Calculations on SrAl2H2 (P-3m1) with PBEsol (remark: doubtful) yield an intrinsic resistivity at 300 K of 26.2 μΩ·cm.

With PBEsol, we obtain for ordered Mg3Ga0.5Al0.5 (Amm2) an intrinsic resistivity at 300 K of 9.8 μΩ·cm.

With r2SCAN, we obtain for LaZn (Imma) an intrinsic resistivity at 300 K of 60.0 μΩ·cm.

With r2SCAN, we obtain for Ta3Pt (Pm-3n) (remark: doubtful) an intrinsic resistivity at 300 K of 167.0 μΩ·cm.

Calculations on CaRhGeSi2 (I4mm) with r2SCAN yield an intrinsic resistivity at 300 K of 42.5 μΩ·cm.

With r2SCAN, we obtain for Sr2PtZn (R3m) an intrinsic resistivity at 300 K of 15.0 μΩ·cm.

With r2SCAN, we obtain for PdZn (P213) an intrinsic resistivity at 300 K of 15.2 μΩ·cm.

With r2SCAN, we obtain for Ti2PtIrCu2Al2 (P-4m2) an intrinsic resistivity at 300 K of 75.8 μΩ·cm.

Calculations on BaRu2Sb2 (I4/mmm) with PBEsol yield an intrinsic resistivity at 300 K of 25.7 μΩ·cm.

Calculations on CaZrPt2 (P4/mmm) with PBEsol yield an intrinsic resistivity at 300 K of 18.8 μΩ·cm.

With r2SCAN, we obtain for ZrHf2Ru (P4mm) an intrinsic resistivity at 300 K of 38.9 μΩ·cm.

Calculations on WMoRu5Ir (Amm2) with PBEsol yield an intrinsic resistivity at 300 K of 18.8 μΩ·cm.

With PBEsol, we obtain for tantalum diboride (I41/amd) an intrinsic resistivity at 300 K of 8.3 μΩ·cm. Experiment gives TaB2 (P6/mmm) a resistivity of 32.5 μΩ cm (300 K).

With PBEsol, we obtain for YRh2Zn3 (P6/mmm) an intrinsic resistivity at 300 K of 17.3 μΩ·cm.

Calculations on LaPtAl3 (I4mm) (in the SrPtAl3 lattice) with PBEsol yield an intrinsic resistivity at 300 K of 29.4 μΩ·cm.

With PBEsol, we obtain for SrPtZn (P63/mmc) an intrinsic resistivity at 300 K of 10.2 μΩ·cm.

With r2SCAN, we obtain for Ca2Rh3Zn (R-3m) an intrinsic resistivity at 300 K of 46.5 μΩ·cm.

With r2SCAN, we obtain for La2AuGe (Amm2) (in the La2RhGe lattice) an intrinsic resistivity at 300 K of 70.8 μΩ·cm.

Calculations on SrPt3Ga4 (P4/mmm) with PBEsol yield an intrinsic resistivity at 300 K of 19.1 μΩ·cm.

With r2SCAN, we obtain for HfZr3CN3 (Pmm2) an intrinsic resistivity at 300 K of 16.2 μΩ·cm.

With r2SCAN, we obtain for GeSi2C2Sn (P3m1) an intrinsic resistivity at 300 K of 46.4 μΩ·cm.

With r2SCAN, we obtain for SrScPt2Ga2 (P-3m1) an intrinsic resistivity at 300 K of 23.2 μΩ·cm.

With r2SCAN, we obtain for CoPd2Si6 (P-3m1) an intrinsic resistivity at 300 K of 19.8 μΩ·cm.

Calculations on AgZr4InC2 (P-6m2) with r2SCAN yield an intrinsic resistivity at 300 K of 61.8 μΩ·cm.